Simulation summary

La₂NiRu₂ (Immm, no. 71) by DFT-r2SCAN => formation energy per atom -0.19 eV/atom
YRh₄O₈ (R-3m, no. 166) by DFT-r2SCAN => formation energy per atom -1.40 eV/atom
CaYPt (P-62m, no. 189) by DFT-r2SCAN => formation energy per atom -0.85 eV/atom
Pt₂GaSn (Pnma, no. 62) by DFT-r2SCAN => formation energy per atom -0.65 eV/atom
RbAuNpS₃ (Cmcm, no. 63) by r2SCAN+rVV10 => formation energy per atom -1.39 eV/atom
NiPd₂As₂ (Ibam, no. 72) by DFT-r2SCAN => formation energy per atom -0.38 eV/atom
La2Sn3Bi3 (Pmmm) by r2SCAN+rVV10 => formation energy per atom -0.60 eV/atom
Mn₂IrGa (P4/mmm, no. 123) by DFT-r2SCAN => formation energy per atom -0.42 eV/atom
FePd₂Pt₉ (P4/mmm, no. 123) by DFT-r2SCAN => formation energy per atom -0.14 eV/atom
MgZrPd₂Bi₂ (I-42d, no. 122) by DFT-r2SCAN => formation energy per atom -0.61 eV/atom
BaInP (P3m1, no. 156) by r2SCAN+rVV10 => formation energy per atom -0.84 eV/atom
YMn₂Si₃ (Cmcm, no. 63) by DFT-r2SCAN => formation energy per atom -0.47 eV/atom
Na₃AcBi₂S₆ (C2/m, no. 12) by r2SCAN+rVV10 => formation energy per atom -1.30 eV/atom
KNaZnTe₂ (C2/c, no. 15) by r2SCAN+rVV10 => formation energy per atom -0.90 eV/atom
CoPtTeO6 (P42nm) by r2SCAN+U => formation energy per atom -1.09 eV/atom
Sr₃Au₃Zn₈ (Immm, no. 71) by DFT-r2SCAN => formation energy per atom -0.38 eV/atom
BaMg₆Ga₂ (P4/mmm, no. 123) by DFT-r2SCAN => formation energy per atom -0.22 eV/atom
Ba2SrYO4 (P2/m) by DFT-r2SCAN => formation energy per atom -2.93 eV/atom
In₈Ga₅Sn (I-4, no. 82) by DFT-r2SCAN => formation energy per atom 0.10 eV/atom
Ca₆TiO₈ (Fm-3m, no. 225) by DFT-r2SCAN => formation energy per atom -3.28 eV/atom
CaHf3Zr2N6 (C2/m) by DFT-r2SCAN => formation energy per atom -1.89 eV/atom
Ca₅Pt₂ (C2/c, no. 15) by DFT-r2SCAN => formation energy per atom -0.74 eV/atom
NaLi₂AgS₂ (Ibam, no. 72) by DFT-r2SCAN => formation energy per atom -1.12 eV/atom
Mg₂Rh₄Zn₃ (C2/m, no. 12) by DFT-r2SCAN => formation energy per atom -0.40 eV/atom